Within SCAN+rVV10, Sr2TeBr2 (R-3m, rhombohedral) is found to have a cell volume per atom of 36.9 A^3/atom.

Within PBEsol, Na6Si2O7 (C2/m, monoclinic) is found to have a cell volume per atom of 14.2 A^3/atom.

Within PET-OMAD-S (machine-learned potential), WAs2 (C2/m, monoclinic) (+0.8% biaxial strain in the (001) plane) is found to have a cell volume per atom of 16.9 A^3/atom.

Hg2Pb3SnS6 (P3m1, trigonal) was studied in PBEsol, where its cell volume per atom equals 23.4 A^3/atom.

In4NPAs2 (P3m1, trigonal) (at 2 GPa) was studied in r2SCAN, where its cell volume per atom equals 23.7 A^3/atom.

Co2Pt2Rh3 (R3m, rhombohedral) was studied in PBEsol, where its cell volume per atom equals 13.3 A^3/atom.

Within PET-MAD-S 1.6 (machine-learned potential), TaTiMoPd (P4mm, tetragonal) is found to have a cell volume per atom of 16.2 A^3/atom.

NbFe2 (Fd-3m, cubic) was studied in r2SCAN, where its cell volume per atom equals 13.6 A^3/atom.